Computed values

r2SCAN+rVV10 gives NH2 adsorbed on bare monoclinic HfO2(-111) (coverage 0.76 per nm², intact) a shortest bond from adsorbate N to surface Hf of 2.27 Å, a shortest hydrogen bond (N-H···O, from the adsorbate's H to the acceptor) of 2.17 Å and a largest change in N-H bond length on adsorption of -0.009 Å.